First-principles data

Within DD-PBE0 on HSE06 geometries, the C–C complex (C_B–C_N) in hexagonal boron nitride (at the measured lattice, charge +1, spin 1/2, about C2v symmetry, nucleus: B with 3 N at 1.43 to 1.48 Å, 3.78 Å from the atom with the most spin, mean of 2 alike) is found to have an isotropic ¹¹B hyperfine coupling a of -3.81 MHz, an axial ¹¹B hyperfine coupling b (A∥ = a + 2b) of 0.63 MHz, a quadrupole coupling eQVzz/h of ¹¹B of 3.63 MHz and a net spin on the atom (in its Voronoi cell) of -0.003 electrons.